FeGa7(BAs4O16)(AsO4)5 (space group C2, No. 5) by r²SCAN (remark: the magnetic order is undecided) -> largest atomic magnetic moment 3.72 Bohr magnetons, volume magnetization μ0M 0.08 T, E(lowest non-FM order) − E(FM) 0.0 meV per magnetic atom
Pd5PtSnSi2 (space group Pm, No. 6) by r²SCAN -> mass density 10.94 g/cc, energy above the lowest-energy combination of other phases 18 meV/atom, cohesive energy of the solid 4.96 eV per atom, electronic density of states at the Fermi level N(EF) 0.19 per eV per atom
Pb3VO4(PO4) (space group R3m), gap: HSE06 by the Bethe-Salpeter equation (on r2SCAN's bands, from HSE06's gap) -> E_opt (lowest bright exciton, band gap from HSE06) 3.65 eV
Fe2Au (space group I4/mmm, No. 139) by r²SCAN -> volume 13.9 Å³/atom
HfZn2Al (space group P4/mmm, No. 123) by r²SCAN -> volume 16.1 Å³/atom
ScSnO2 (space group R-3m, No. 166) by r²SCAN -> mass density 5.46 g/cc, energy above the lowest-energy combination of other phases 124 meV/atom, cohesive energy of the solid 5.88 eV per atom, electronic density of states at the Fermi level N(EF) 0.10 per eV per atom
SiTe2 (space group P2_1/c, No. 14) by r2SCAN+rVV10 -> net spin moment 0.00 μ_B/atom
MnPd15S16 (space group I-4, No. 82) by r²SCAN -> enthalpy of formation -0.49 eV per atom
CsLaRu4As4 (space group P4mm, No. 99) by r²SCAN (remark: the magnetic order is undecided) -> net spin moment 0.00 μ_B/atom
CsMnN2 (space group Cmce, No. 64), double counting: following, kelvin: 600 by r2SCAN+DMFT at 600 K -> magnetic-ion character at the poorer band edge in DMFT, set to 0 if gapless or if a wide band determines the gap 0.00 %
BaIrSi (space group Cmce, No. 64) by r²SCAN -> mass density 7.51 g/cc, energy above the lowest-energy combination of other phases -38 meV/atom, cohesive energy of the solid 5.45 eV per atom, electronic density of states at the Fermi level N(EF) 0.36 per eV per atom
SnP2N4 (space group Pna21) by r2SCAN+rVV10 -> enthalpy of formation -0.51 eV per atom
RbK2NaMg6Sn2O12 (space group C2/m, No. 12), (001) face by band alignment in G0W0 (on r2SCAN's bands) -> ionisation potential of the most stable crystal face from one-shot GW 2.91 eV, electron affinity from one-shot GW -3.23 eV
Zn4InAl5S12 (space group P1) by HSE06 -> theoretical bandgap 4.02 eV
Be7HgPo4Te4 (space group C2), interstitial H by the study of a defect (r2SCAN, against HSE06's band edges) -> formation energy of the defect with the Fermi level at mid-gap, under growth conditions that favour it 1.21 eV
BaAl2O(BO3)2 (space group Cmcm) by r²SCAN -> volume 13.6 Å³/atom
V2WMo2O12 (space group P2_1/c, No. 14) by r2SCAN+rVV10 -> enthalpy of formation -2.31 eV per atom
RbCu3S2 (space group P-3m1) by r²SCAN -> enthalpy of formation -0.61 eV per atom
MgCdTeSe (space group R3m, No. 160) by r2SCAN+rVV10 -> mass density 4.69 g/cc, energy above the lowest-energy combination of other phases 72 meV/atom, cohesive energy of the solid 3.01 eV per atom
LaYO2(CN2) (space group P2_1/m, No. 11) by HSE06 -> theoretical bandgap 5.01 eV
Ba9Sb2Te6 (space group P-31m), neutral Te vacancy by r2SCAN+rVV10 -> net moment change per monovacancy (ΔM_vac) 1.98 Bohr magnetons
B2 ZrCo (space group Pm-3m, No. 221) by r²SCAN -> RMS Fermi velocity vF,rms 5.64 10⁵ m/s, plasma frequency along the a axis 5.11 eV, b-axis plasma frequency 5.11 eV, plasma frequency ωp along c 5.11 eV
LaAgAlTaO6 (space group P4/nmm, No. 129) by HSE06 -> theoretical bandgap 4.52 eV
ErScNi (space group Pnma, No. 62), (101) face, non-spin-polarized by r²SCAN -> WF 3.14 eV
InHf3S6 (space group R-3m) by r2SCAN+rVV10 -> net spin moment 0.00 μ_B/atom
Na2CaBr4 (space group I4/mmm, No. 139) by r2SCAN+rVV10 -> enthalpy of formation -2.00 eV per atom
Ni2Ga2Al (space group P-3m1, No. 164), (11-20) face, non-spin-polarized by PBEsol -> WF 4.78 eV
Ca4Cd2As2Se3 (space group P-3m1, No. 164), (01-14) face by r2SCAN+rVV10 -> E_surf 0.69 J/m^2
Ni21Cd5In9Sb7 (space group P-6, No. 174) by r²SCAN -> mass density 8.58 g/cc, energy above the lowest-energy combination of other phases 64 meV/atom, cohesive energy of the solid 3.52 eV per atom, electronic density of states at the Fermi level N(EF) 0.65 per eV per atom
CsBaBiTeO6 (space group F-43m, No. 216) by r²SCAN -> volume 15.8 Å³/atom
Ga8O11F2 (space group C2/m, No. 12) by HSE06 -> theoretical bandgap 4.32 eV
Ta3Re4Al (space group I4/mmm, No. 139), (116) face by PBEsol -> WF 4.52 eV